According to PET-OMAD-S (machine-learned potential), Mg2Ge4Te2SSe3 in Cm (remark: doubtful: the cell and its end members may not have kept one structure) has a mixing energy relative to Mg2Ge4S3Se3 and Mg2Ge4Te3Se3 in the Cm structure of -8.007 meV atom⁻¹.
At the PET-OMAD-S (machine-learned potential) level, Mg2Ge4TeS2Se3 in #8 (remark: doubtful: the cell and its end members may not have kept one structure) shows a mixing energy relative to Mg2Ge4S3Se3 and Mg2Ge4Te3Se3 in the Cm structure of 7.042 meV atom⁻¹.